First-principles data

Crystal; System; Method; Remark; Result
OH/H-terminated Si0.5Ge0.5(100) (OH on Si and H on Ge in each dimer, alternating sides of the row); etch step (*Ge)(*GeH)(*Si)Si(OH) + HF(g) + H2O(g) → (*Ge)(*Si)SiF(OH) + *GeH2 + H2O(g) (HF breaking the Si-Ge dimer bond, with H2O as the proton's relay), at the Si that starts bonded to O at 1.66, Si at 2.36, Ge at 2.40 and Ge at 2.46 Å, whose 2.46 Å bond breaks, 1.22 nm² cell; r²SCAN+rVV10; "its k-points omit Γ, so the gap may be too wide; one random arrangement of the alloy"; "highest occupied level of the slab relative to the vacuum level before reaction -4.73 eV; pre-reaction lowest unoccupied energy level of the slab with respect to vacuum -3.24 eV; E_HOMO − E_vac of the slab (after the step, any gaseous product desorbed) -4.82 eV; vacuum-referenced energy of the slab's lowest unoccupied state after reaction and desorption of any volatile product -3.26 eV"
amorphous HfO2 with 6.7 OH per nm²; "reaction O-AlMeCl* + H2O → O-AlCl(OH)* + CH4 (co-reactant's ligand exchange; following O-H* + AlMe2Cl → O-AlMeCl* + CH4; the grafted Al is bonded to one O and one OH of the surface), 1.19 nm² cell"; r²SCAN+rVV10; one patch of a glass that a learned potential made; "highest occupied level of the slab relative to the vacuum level before the reaction -6.36 eV; lowest unoccupied energy level of the starting slab with respect to vacuum -2.12 eV; Δμ⊥ per cell (TS minus unreacted surface, positive toward vacuum) 0.44 e Å"
Ge(111), with one H on each top Ge atom; etch step (*Ge)GeBr3 + HCl(g) → *GeH + GeBr3Cl(g) (HCl breaking the last Ge-Ge back bond), 1.25 nm² cell; r²SCAN+rVV10; its k-points omit Γ, so the gap may be too wide; "highest occupied level of the slab relative to the vacuum level before reaction -5.28 eV; pre-reaction lowest unoccupied energy level of the slab with respect to vacuum -3.79 eV; E_HOMO − E_vac of the slab (after the step, any gaseous product desorbed) -4.69 eV"
amorphous Si3N4 surface bearing 4.3 fluorine atoms and 4.3 NH groups per square nanometer; etch step (*N)2(*NH)SiF + HF(g) + H2O(g) → (*N)2SiF2···*NH2 + H2O(g) (HF adding across the Si-N back bond (to *NH), with H2O as the proton's relay), at the Si that starts bonded to F at 1.59, N at 1.69, N at 1.80 and N at 1.84 Å, 1.16 nm² cell; r²SCAN+rVV10; "one patch of a glass that a learned potential made; one site of one small amorphous model; the surface is metastable, as it has a lower form"; "highest occupied level of the slab relative to the vacuum level before reaction -6.24 eV; pre-reaction lowest unoccupied energy level of the slab with respect to vacuum -2.20 eV"
bare Si(100), with buckled dimers (p(2×2)); reaction Si(OEt)4 → Si(OEt)3* + OEt* (dissociative adsorption), 1.18 nm² cell; r²SCAN+rVV10; its k-points omit Γ, so the gap may be too wide; "highest occupied level of the slab relative to the vacuum level before the reaction -5.35 eV; lowest unoccupied energy level of the starting slab with respect to vacuum -4.91 eV"
amorphous SiO2 with 2.1 OSiMe3 and 2.1 OH per nm²; etch step (*O)3Si(OH) + HF(g) + HF(g) → (*O)2SiF(OH) + *OH + HF(g) (HF breaking the Si-O back bond, with a second HF as the proton's relay), at the Si that starts bonded to O at 1.60, O at 1.61, O at 1.62 and O at 1.65 Å, whose 1.60 Å bond breaks, 1.45 nm² cell; r²SCAN+rVV10; "one patch of a glass that a learned potential made; one site of one small amorphous model"; "highest occupied level of the slab relative to the vacuum level before reaction -7.00 eV; pre-reaction lowest unoccupied energy level of the slab with respect to vacuum -1.40 eV; E_HOMO − E_vac of the slab (after the step, any gaseous product desorbed) -6.91 eV; vacuum-referenced energy of the slab's lowest unoccupied state after reaction and desorption of any volatile product -1.35 eV"
hydroxylated α-Al2O3(0001), with 15.3 bridging OH per nm²; "reaction O-H* + (O)2InMe* → (O)3In* + CH4 (later ligand exchange; following O-H* + InMe3 → O-InMe2* + CH4 and then O-H* + O-InMe2* → (O)2InMe* + CH4; the grafted In is bonded to two O and one OH of the surface), 1.37 nm² cell"; r²SCAN+rVV10; -; "energy of the slab's highest occupied state with respect to vacuum after reaction and desorption of any gaseous byproduct -5.69 eV; E_LUMO − E_vac of the slab after reaction, with any gaseous byproduct removed -2.09 eV; outward dipole moment change Δμ per cell after the reaction step, relative to the surface before it, excluding any gas-phase product -0.05 e Å"
a-Si2N2O (1.7 NH2 nm⁻², 3.4 OH nm⁻², 3.4 NH nm⁻²); etch step (*N)(*O)2Si(OH) + H2O(g) + H2O(g) → (*N)(*O)Si(OH)2 + *OH + H2O(g) (H2O breaking the Si-O back bond, with a second H2O as the proton's relay), at the Si that starts bonded to O at 1.62, O at 1.63, O at 1.63 and N at 1.71 Å, whose 1.63 Å bond breaks, 1.18 nm² cell; r²SCAN+rVV10; "one patch of a glass that a learned potential made; one site of one small amorphous model; the surface is metastable, as it has a lower form"; "highest occupied level of the slab relative to the vacuum level before reaction -5.76 eV; pre-reaction lowest unoccupied energy level of the slab with respect to vacuum -1.30 eV"